crystal	space group	system	method	remark	result
gaseous SiFI2	-	name: fluorodiiodosilyl radical	G0W0@ωB97X-D3(BJ)//ωB97X-D3(BJ)	not checked against measurements	binding energy of occupied level 7 (counted from the highest, with levels of like energy grouped) 12.2 eV; binding energy of occupied level 8 (counted from the highest, with levels of like energy grouped) 14.4 eV; binding energy of occupied level 9 (counted from the highest, with levels of like energy grouped) 14.9 eV; binding energy of occupied level 10 (counted from the highest, with levels of like energy grouped) 16.3 eV; binding energy of occupied level 11 (counted from the highest, with levels of like energy grouped) 18.6 eV; binding energy of occupied level 12 (counted from the highest, with levels of like energy grouped) 21.6 eV
non-crystalline In–Ga–Zn oxide with [In]:[Ga]:[Zn] = 2:3:1	-	Ga atom (bonded to 4 O; 2.34 Å from the defect) at interstitial H (charge +1; as a hydroxyl; nearest metals Ga at 2.3 Å, In at 2.6 Å, In at 2.7 Å, In at 2.9 Å and In at 2.9 Å)	LAK on r2SCAN geometries	such values missed their lab check; a learned potential made the glass	quadrupole coupling C_Q of ⁷¹Ga 18.9 MHz
interstitial oxygen near the interface between amorphous HfO₂ and the underlying amorphous InGaZnO₄	-	3.2 Å into the amorphous HfO2 from interface 2, bonded to 1 Hf + 1 O at charge +2, bonded to 1 Ga + 2 In + 1 Zn at charge -2, Fermi level at the VBM of amorphous InGaZnO4, against O2 molecules	DFT (r2SCAN)	one site in one model; the defect moves or rebonds away from this site; its depth differs with its charge; not checked against measurements	formation energy (charge -1) 2.17 eV
a-In-Zn-O (cation ratio In:Zn = 5:1)	-	O atom (bonded to 3 In and 1 Zn; 3.01 Å from the defect) at an O vacancy holding one H (charge -1; as H on metal; the missing O was bonded to 4 In; nearest metals In at 1.7 Å, In at 2.4 Å, In at 2.4 Å, In at 2.8 Å and Zn at 3.4 Å)	HSE06 on r2SCAN geometries	such values missed their lab check; a learned potential made the glass; metals trap two of the electrons, and in HSE06 such forms are almost never as stable as charge +1	quadrupole coupling C_Q of ¹⁷O 2.68 MHz
gallium nitride	-	Li_Ga defect, zero charge, 2 unpaired e⁻, directional avg.	r2SCAN + T-matrix and Boltzmann transport	this method missed its lab check; leaves out scattering by the defect's spin or reorientation; the change in the bonds probably reaches beyond the atoms calculated; sensitive to a small gap between the defect's levels	lattice thermal conductivity at 300 K (1e17 defects/cm³) 240 W/(m K); lattice thermal conductivity at 300 K (1e18 defects/cm³) 232 W/(m K); lattice thermal conductivity at 300 K (1e19 defects/cm³) 189 W/(m K); lattice thermal conductivity at 300 K (1e20 defects/cm³) 90.2 W/(m K)
H interstitial near the Al₂O₃/Al₀.₂₅Ga₀.₇₅N(0001) interface	-	5.0 Å into the Al0.25Ga0.75N from interface 2, the N face, (000-1), of Al0.25Ga0.75N against Al2O3, bonded to 1 N at charge +1, bonded to 2 Al + 1 Ga at charge -1	hybrid DFT (HSE06)	one site in one model	net spin moment (charge state -1) 0.00 μB; length of the H atom's shortest bond, to Al (charge state -1) 1.747 Å; intrinsic atomic orbital (IAO) charge of the H atom (charge state -1) -0.29 e
nitrided SiO₂ layer on the basal faces of 4H-SiC	-	Si atom (bonded to 4 O at 1.60 to 1.75 Å; 2.5 Å from the defect's centre; 4.6 Å into the amorphous SiO2 from the interface at the Si face (0001) of 4H-SiC) at an O vacancy (charge +2; 5.4 Å into the amorphous SiO2 from the interface at the C face (000-1) of 4H-SiC) in a stack	r2SCAN ΔSCF on HSE06 geometries	atoms' shifts narrowly missed their lab check; one small model of the interface; not converged with the cell's size; the frozen core made Si's shifts 12% too large in test molecules	core-level Si 2p binding-energy shift (relative to the same atom without the defect) 1.29 eV
shorted BaTiO₃-based FeCAP (P4mm phase, (001) orientation) with Pt(001) electrodes	-	BaO-terminated, 17 cation planes thick, fcc Pt electrodes lattice-matched to the film, sharp monodomain model, top interface's terminal cations fully replaced by Sr, P pointing down, away from the top interface	TASK on r2SCAN+rVV10 geometries	not checked against measurements	out-of-plane electric field in the film (negative if it opposes the polarization) 0.9 MV/cm
a 6-layer stack of WSe2 in AbA CaC AbA BcB CaC AbA stacking	-	sites lettered from the bottom, anions in capitals	HSE06-D3(BJ) on r2SCAN+rVV10 geometries	not checked against measurements	electrostatic potential step (vacuum above minus below) -138.3 mV; out-of-plane 2D polarization (positive upward) -1.225 pC/m
pristine monoclinic HfO₂(001)	-	intact adsorbed SiMe3(NMe2), at a coverage of 0.95/nm²	r2SCAN on r2SCAN+rVV10 geometries	the surface is metastable, as it has a lower form; a bond of the surface opens	shift of the vacuum level by the adsorbate (relative to the adsorbate-free surface) -1.16 eV
oxidative addition NiCl₂(g) + HBr(g) → NiHBrCl₂(g)	-	-	ωB97X-D3(BJ)	spin-contaminated; a species has a lower, rearranged form	reaction entropy at 298 K and 1 bar -121.2 J/(mol K); zero-point contribution to the reaction enthalpy 2.9 kJ/mol
alpha-quartz GeO2	P3121	vacancy of O next to interstitial H, charge +1, C1 symmetry	HSE06 at r2SCAN's lattice	-	bond length H-O (at the defect) 0.990 Å; distance H···O (to the nearest acceptor that the defect's H faces) 1.886 Å
CCHCHCHC* dissociation to CCHCHCC* + H* on the RuAl(110) surface exposing both Al and Ru	-	-	r2SCAN+rVV10//rev-vdW-DF2	not checked against measurements; the slab's lower magnetic state isn't used	reaction energy (each species adsorbed separately) 0.19 eV
activated complex for sulfur diffusion into the (0001) face of titanium	-	S coverage 1.9 atoms/nm², between the most stable surface site and the most stable subsurface site up to 2.15 Å deep	rev-vdW-DF2	magnetic, but relaxed without spin; a whole plane shifted sideways, so it may depend on the slab's size	height of S above the clean surface's top atoms -0.47 Å; distance from S to the nearest Ti 2.34 Å; Bader charge of S -1.65 e
an extra Pd atom in amorphous HfO2	-	charge +2, mean over cells' lowest sites	DFT (r2SCAN)	this method missed its lab check; a learned potential made the glass	distance from Pd to its nearest atom 1.98 Å
elementary step Ir(CH₂CHCH₂)₂(CH₂CHCH)* + * → Ir(CH₂CHCH₂)₂* + CH₂CHCH* on Ir(100)	-	-	rev-vdW-DF2	-	Ir-C distance in the transition state (breaking bond) 2.60 Å; magnitude of the transition state's imaginary frequency (rigid slab) 117 cm-1; net Bader charge on the adsorbate in the transition state -0.25 e; zero-point correction to the forward barrier -0.02 eV
(001)-oriented polar orthorhombic Hf₀.₅Zr₀.₅O₂ (space group Pca2_1) between short-circuited (110)-oriented molybdenum electrodes	-	8 cation planes thick, ordered alloy, bcc Mo strained to fit the film, single domain, polarization counted from cubic fluorite, with In in place of all the outermost cations and 1/2 O removed for each outermost cation at its top interface, polarized toward the top interface, planes counted from the interface that the polarization points away from	r2SCAN+rVV10	not checked against measurements; an interface reacted	density of states at the Fermi level in cation plane 7 0.0076 per eV per cation; density of states at the Fermi level in cation plane 8 0.084 per eV per cation
corundum (aluminum oxide)	-	nearest-neighbor Ge_Al–Zr_Al pair, charge -1, spin 1/2, about C3 symmetry, nucleus: O with 2 Al at 1.78 to 1.79 Å and 1 Zr at 2.02 Å, 2.63 Å from the atom with the most spin, mean of 3 alike	hybrid DFT (HSE06)	-	isotropic ¹⁷O hyperfine coupling a 0.63 MHz; axial ¹⁷O hyperfine coupling b (A∥ = a + 2b) -2.59 MHz; quadrupole coupling eQVzz/h of ¹⁷O -3.62 MHz; field-gradient asymmetry η 0.47; net spin on the atom (in its Voronoi cell) 0.019 electrons; net p spin on the atom (in its PAW sphere) 0.007 electrons
wurtzite Al0.75Sc0.25N with Zr on 6.25% of the cation sites and compensating vacancies on 2.08% of the cation sites	-	(0001) film at +2% biaxial strain, one quasi-random Al32Sc12Zr3N48 cell, lowest unconstrained path found for polarization reversal in 48 formula units	DFT (r2SCAN)	not checked against measurements	switching barrier 40.1 meV per formula unit
Si(100)-(2×1):Cl with one Cl on each dimer atom	-	etch step (*Si)2SiCl2 + Br(g) → (*Si)SiBrCl2 + *Si• (Br• breaking the Si-Si back bond; once the site has reacted with 1 Cl2), 1.18 nm^2 surface supercell	r2SCAN+rVV10	includes the strain of a crowded layer; without the halogen atom's spin-orbit coupling	zero-point correction to the transition-state energy (relative to the separated reactants) 0.00 eV; zero-point correction to the adsorption energy before reaction 0.01 eV
reaction SiH3CH3* → CH3* + SiH3* on Ni/Si-terminated NiSi(111) precovered with 1.9 (EtCp) per nm²	-	cell cross-section 1.54 nm^2	optB88-vdW//rev-vdW-DF2	the same calculation in rev-vdW-DF2 missed its lab check on clean surfaces' barriers; the clean surface was searched harder than the layer; only an estimate, as no saddle converged; it binds differently on the clean surface; the clean surface's cell may differ in width	energy of the transition state less that on the clean surface, both relative to the gas -0.33 eV
the product complex of the gas-phase abstraction Cu(dmap)2 + OH → Cu(CH3N(CH2)CH2CH(CH3)O)(dmap) + H2O	-	singlet; dmap: 1-dimethylamino-2-propoxide	ωB97M-V//ωB97X-D3(BJ)	not checked against measurements	enthalpy at 298 K relative to the separated reactants -202.2 kJ/mol
chemisorbed atomic Cl adlayer on mixed Al/Cu-terminated θ-CuAl₂(101)	-	cell cross-section 1.41 nm^2	rev-vdW-DF2	the surface itself rearranges; at best metastable in rev-vdW-DF2; may be far too high, as forms that rebuild the surface were set aside	work function (11.4 per nm²) 5.39 eV; mean Bader charge per adsorbate (11.4 per nm²) -0.76 e
4H-SiC	P63mc	S on C's site next to S on C's site, 4H polytype, charge 0, on the C site with 4 Si at 1.89 Å and the C site with 4 Si at 1.88 to 1.90 Å, atom: S with 4 Si at 2.17 to 2.54 Å, part of the defect	PBEsol ΔSCF on r2SCAN geometries	such values missed their lab check, which had only other elements	core-level S 2p binding-energy shift (relative to S on C's site at charge +2) -1.44 eV